Compound	Symmetry	Case	Functional	Remark	Result
reconstructed, initially clean β-Ga2O3(010) slab with 2 Br substituted for each of 2.9 O atoms per nm²	-	reaction O(surface) + 2 HBr(g) → 2 Br(surface) + H2O(g), surface area of 1.37 nm² per cell	RPBE//r2SCAN+rVV10	not checked against measurements; a rebuilt layer, which a real surface needn't reach	cumulative average reaction energy up to this coverage, starting from zero -1.84 eV; average reaction energy from 0.7 per nm² to this coverage -1.65 eV
silylating agent trimethylchlorosilane adsorbed on unpassivated ruthenium (0001)	-	coverage 0.99 per nm², reacted: split into SiC3H9 (on Ru) and Cl (on Ru), 1 Si-Cl bond opened	vdW-DF2	the same calculation in r2SCAN+rVV10 missed its lab check; other products may be lower	reactive chemisorption energy, gas-phase reference (negative = exothermic) -1.00 eV
C10H14N2O8²⁻ in aqueous solution	-	singlet, protonated at amine N ×2; ligand, in any protonation state: ethylenediaminetetraacetate	ωB97M-V/SMD//B3LYP-D4 with no outer waters	-	minimum donor-atom IAO partial charge -0.76 e; highest IAO charge on any H atom 0.339 e
single gas-phase pair of neutral Na and I atoms	-	lowest electronic state found, classical scattering, repulsive part of the potential, vs. center-of-mass energy	scalar-relativistic LDA	not checked against measurements	momentum transfer cross-section σ_mt at a collision energy of 100 eV 3.67 Å²; momentum transfer cross-section σ_mt at a collision energy of 300 eV 2.21 Å²; momentum transfer cross-section σ_mt at a collision energy of 1000 eV 1.11 Å²; momentum transfer cross-section σ_mt at a collision energy of 3000 eV 0.519 Å²
the gas-phase dissociation GeH3Cl⁻ → GeH3 + Cl⁻	-	-	ωB97M-V//ωB97X-D3(BJ)	not checked against measurements	reaction energy for dissociation at 0 K 0.68 eV
gas-phase dissociation Ta(OEt)5 → Ta(OEt)4 + OEt	-	-	ωB97M-V//ωB97X-D3(BJ)	not checked against measurements; a structure keeps a stray imaginary mode	BDE at 0 K 4.43 eV
Si2N2O with an amorphous structure	-	one Ar atom	transition-state theory on rev-vdW-DF2 on r2SCAN+rVV10 geometries	not checked against measurements; a learned potential made the glass; uncertain by an order of magnitude or more; a real film may be far more permeable	log₁₀[P/(mol m⁻¹ s⁻¹ Pa⁻¹)] for the dilute gas at 25 °C, 5-cell median -94.0; log₁₀[P/(mol m⁻¹ s⁻¹ Pa⁻¹)] for the dilute gas at 200 °C, 5-cell median -64.6; log₁₀[P/(mol m⁻¹ s⁻¹ Pa⁻¹)] for the dilute gas at 400 °C, 5-cell median -49.8; log₁₀[P/(mol m⁻¹ s⁻¹ Pa⁻¹)] for the dilute gas at 900 °C, 5-cell median -34.7
zincblende SiGe	-	F interstitial adjacent to a Si-site vacancy (F_{i}–V_{Si}), atomically ordered alloy, net magnetization 2 μB/cell (q = -1), 1 μB/cell (q = -2)	DFT (r2SCAN)	the same atoms are lower as another defect; the spin is unsure; one charge would lose its carrier to a band	configuration-coordinate difference ΔQ between the q = -1 and q = -2 equilibrium geometries 2.53 amu^½ Å; maximum atomic displacement between charge states -1 and -2 0.28 angstrom
indium gallium zinc oxide	R3m	substitutional Cr impurity at the In site (Cr_{In}), ordered structure, neutral charge state, 3 unpaired electrons, defect concentration 1×10²⁰ cm⁻³	r2SCAN + T-matrix and Boltzmann transport	this method missed its lab check; leaves out scattering by the defect's spin or reorientation; the real, disordered material conducts heat much less well	mode-averaged phonon-defect scattering rate at ν = 0.5 THz 0.0067 ns⁻¹; mode-averaged phonon-defect scattering rate at ν = 1 THz 0.10 ns⁻¹; mode-averaged phonon-defect scattering rate at ν = 1.5 THz 0.57 ns⁻¹; mode-averaged phonon-defect scattering rate at ν = 2 THz 1.5 ns⁻¹; mode-averaged phonon-defect scattering rate at ν = 3 THz 21 ns⁻¹; mode-averaged phonon-defect scattering rate at ν = 4 THz 31 ns⁻¹
Zr_Hf at the 180° domain wall on (010) in polar orthorhombic Hf0.5Zr0.5O2 (space group Pca2_1)	-	tetragonal pattern preserved, polar layers aligned, layered cation ordering alternating along c, charge state 0, defect at (0, 0, 0) in the nonpolar parent cell, one defect per 53 Å² of wall area	r2SCAN+rVV10	not checked against measurements	defect–wall interaction energy, with attraction counted as positive 0.024 eV; absolute value of the defect energy difference between the two domains 0.000 eV
bare C54-TiSi2(001)	-	surface Ti atom (bonded to H and 8 Si; level with the adsorbate-free surface's top heavy atom) beside reacted HBr (split into Br (on Ti) and H (on Si and Ti)), coverage 0.64 per nm²	r2SCAN+rVV10	the thin slab distorts; the surface is metastable, as it has a lower form; other products may be lower	length of the Ti–H bond 1.97 angstrom; minimum Ti–Si bond length 2.56 angstrom; length of the longest titanium–silicon bond 2.87 angstrom
δ-phase ZnCl2(100)	-	reaction Zn(NMe3)* + 2 Cl* → Zn vacancy + ZnCl2(NMe3)(g) at a top Zn atom (originally bonded to 4 Cl), surface area of 1.82 nm² per cell	ωB97M-V//r2SCAN+rVV10	not checked against measurements	E_des(etch product) 2.38 eV
I in place of one N atom 2.4 Å below the N-terminated ε-TaN(10-11) surface	-	-	rev-vdW-DF2	metastable, as the impurity lies over 1 eV lower away from the site	height of I relative to the top atomic plane of the clean surface -2.22 angstrom; shift of I from its lattice site 0.27 angstrom; d_min(I–Ta) 2.43 angstrom; d_min(I–N) 2.75 angstrom; partial charge on I from Bader analysis -0.50 e; largest shift in a host atom's position 0.61 angstrom
H/TiN(100) with 8.4 H atoms nm⁻² adsorbed on the originally clean surface	-	surface area of 0.71 nm² per cell	r2SCAN+rVV10	a rebuilt layer, which a real surface needn't reach	mean net atomic charge (Bader) of added H with 1 N neighbors 0.41 e; mean H-N bond length for added H bonded to 1 N 1.023 angstrom
m-hafnium oxide	-	substitutional F impurity at the O site adjacent to a substitutional C impurity at the O site (F_{O}–C_{O}), charge 0, spin 1/2, on the O site with 4 Hf at a mean 2.20 Å and the O site with 3 Hf at a mean 2.08 Å, about C1 symmetry, nucleus: F with 3 Hf at 2.10 to 2.34 Å, part of the defect, 2.63 Å from the atom with the most spin	r2SCAN on HSE06 geometries	this charge is never the stable one; in a test radical the isotropic part was over 25% off the all-electron value	¹⁹F isotropic hfc constant -10.2 MHz; anisotropic ¹⁹F hyperfine constant b (A∥ = a + 2b) 4.73 MHz
Os	P63/mmc	-	r2SCAN + Boltzmann transport with electron-phonon scattering	-	phonon-limited electrical resistivity along a at 295 K 8.42 μΩ·cm; ρ_ph along the c axis at 295 K 5.64 μΩ·cm; resistivity due to phonon scattering at T = 295 K (1/σ_avg, with σ averaged over directions) 7.23 μΩ·cm; electron mean free path λ at 295 K, from the ρλ product and the phonon-limited resistivity 7.73 nm
vanadium aluminum carbide	P6_3/mmc	hydrogen trapped by the aluminum vacancy, H adjacent to 3 V	DFT (r2SCAN)	-	H LVM energy (lowest of 3 modes, fixed host) 133 meV; intermediate ħω of the three localized H modes in a rigid host lattice 136 meV; highest vibrational mode energy ħω of H (host atoms fixed) 136 meV
Cl-adsorbed Pt(111) (θ = 7.5 Cl/nm², initially adsorbate-free surface)	-	removal of one surface atom as PtCl4(g), surface area of 0.80 nm² per cell	RPBE//r2SCAN+rVV10	not checked against measurements; an upper bound	removal energy at the easiest site found, with any ligands taken from the surface 2.52 eV
the gas-phase dissociative ionization e⁻ + ZrCl2Br2 → ZrClBr2⁺ + Cl + 2 e⁻	-	-	B2GP-PLYP-D3(BJ)//ωB97X-D3(BJ)	not checked against measurements	minimum energy thermochemically required for the reaction at 0 K 12.61 eV
Sn substituting for one Mo atom at a depth of 3.1 Å in Si-terminated tetragonal MoSi2(112)	-	-	r2SCAN+rVV10 on rescaled rev-vdW-DF2 geometries	the same calculation in rev-vdW-DF2 missed its lab check on pure metals; metastable, as a structure with a displaced host atom lies lower	energy change on replacing one molybdenum atom with tin (source: solid α-tin, sink: solid molybdenum) 4.70 eV; segregation energy ΔE_seg referenced to a like site 5.0 Å beneath the surface (negative values favour this site) -0.73 eV
P-4m2 Si3Ge containing P_Ge substitutional defects at 7.5×10²⁰ cm⁻³ (6.25% of all Ge sites)	-	ordered alloy, periodically repeated neutral dopants, lattice constants fixed at the undoped r2SCAN values, no SOC	HSE06 on r2SCAN geometries	this method missed its lab check	calculated electron-induced band gap change in the pristine host (jellium model, equal carrier density) -0.038 eV
silica	-	PKA on the Si sublattice, α-quartz structure, PKA coordinated by 4 O, 180-atom supercell, T = 0 K, recoil directed toward a bonded neighbor ~3° off that bond axis, 3° from the direction to a bonded atom and 109° from the c axis, impact parameter 0.1 Å to the O atom 1.6 Å ahead	r2SCAN molecular dynamics	-	maximum kinetic energy of any atom other than the PKA at a recoil energy of 11.9 eV 5.7 eV; maximum kinetic energy of any atom other than the PKA at a recoil energy of 14.3 eV 7.1 eV; maximum kinetic energy of any atom other than the PKA at a recoil energy of 17.2 eV 8.9 eV; maximum kinetic energy of any atom other than the PKA at a recoil energy of 20.6 eV 11.0 eV; maximum kinetic energy of any atom other than the PKA at a recoil energy of 24.8 eV 13.7 eV; maximum kinetic energy of any atom other than the PKA at a recoil energy of 27.1 eV 15.2 eV
GeCl3⁻ formation from gaseous GeCl3(NH2) by electron-induced dipolar dissociation with loss of NH2⁺	-	-	r2SCAN-D4//ωB97X-D3(BJ)	not checked against measurements	minimum energy thermochemically required for the reaction at 0 K 10.65 eV
amorphous indium-zinc oxide (2:1 In:Zn)	-	O atom (bonded to 2 In and 2 Zn at 2.05 to 2.19 Å), defect-free quenched configuration #2	DFT (r2SCAN)	such values missed their lab check; a learned potential made the glass	NQCC C_Q for ¹⁷O -3.60 MHz; electric-field-gradient (EFG) asymmetry η 0.05
a free-standing (101) film of 8 cation layers cut from polar orthorhombic (Pca21) Hf0.5Zr0.5O2	-	polar axis c, Hf and Zr in alternate planes, with 1 × (NH2⁻ added on the positive face and H⁺ added on the negative face) per 37 Å² cell	r2SCAN+rVV10	not checked against measurements	average bond length in cation layer 1 from the positive polar surface 2.083 angstrom; average bond length in cation layer 2 from the positive polar surface 2.158 angstrom; average bond length in cation layer 3 from the positive polar surface 2.147 angstrom; average bond length in cation layer 4 from the positive polar surface 2.140 angstrom; average bond length in cation layer 5 from the positive polar surface 2.140 angstrom; average bond length in cation layer 6 from the positive polar surface 2.139 angstrom
bare (110) face of NiAl	-	O atom (bonded to S, and to Al of the surface) of intact adsorbed SO2, surface concentration Γ = 1.08 nm⁻²	r2SCAN ΔSCF on r2SCAN+rVV10 geometries	its lab check passed, but had no case like this	binding energy E_b of the oxygen 1s level with respect to the Fermi energy after calibration to one experimental line 530.90 eV
gas-phase reaction Hf(CH3O)3Cp + Si(OH)(CH3)(OSiH3)2 → Hf(OSi(CH3)(OSiH3)2)(CH3O)2Cp + CH3OH	-	second reactant: a molecular model of a silanol beside a methyl; surface modeled: a low-k organosilicate	PW6B95-D3(BJ)//ωB97X-D3(BJ)	not checked against measurements	enthalpy change from reactants to products at 298 K -42.0 kJ/mol
excess Ga atom in non-crystalline SiO2	-	charge state 0, averaged over the lowest-energy site in each cell	DFT (r2SCAN)	not checked against measurements; a learned potential made the glass	incorporation energy with respect to bulk Ga 2.50 eV; insertion energy relative to an isolated Ga atom -0.34 eV
diamond cubic Si	Fd-3m	interstitial W, charge +1, spin 1/2, about C3v symmetry, nucleus: Si with 4 Si at 2.34 to 2.47 Å and 1 W at 2.44 Å, 2.44 Å from the atom with the most spin, mean of 3 alike	hybrid DFT (HSE06)	sensitive to the k-mesh; the isotropic part lacks core polarization	²⁹Si HFC A_xx (principal value of smallest magnitude) 4.59 MHz; ²⁹Si A-tensor principal component of second-largest magnitude 8.75 MHz; silicon-29 hyperfine interaction along the principal axis of strongest coupling 8.99 MHz
B-Y co-doped wurtzite AlN with 12.5% B and 12.5% Y on the cation sites	-	σ = 0, monodomain, single SQS configuration, Al36B6Y6N48	DFT (PBEsol)	the same calculation in r2SCAN+rVV10 missed its lab check	piezoelectric tensor component d33 11.7 pm/V; piezoelectric tensor component d31 -5.1 pm/V; piezoelectric tensor component d15 -5.6 pm/V; d33,f of a substrate-clamped film along the c axis 6.38 pm/V
AlN with dual cation substitution by Ca (16.7%) and Si (16.7%) in the layered-hexagonal (h-BN-type) phase, layers held planar	-	zero stress, one Al32Ca8Si8N48 special quasirandom structure (SQS)	r2SCAN+rVV10	-	Q_Bader(Al), mean 2.51 e; Q_Bader(Ca), mean 1.39 e; Q_Bader(Si), mean 3.09 e; Q_Bader(N), mean -2.42 e
Cu2O (bulk)	Pn-3m	etch reaction 1/2 Cu2O(s) + Hhfac(g) → Cu(hfac)(g) + 0.5 H2O(g)	rev-vdW-DF2//r2SCAN+rVV10	only r2SCAN+rVV10 has a lab check's verdict	overall reaction energy per atom removed 1.53 eV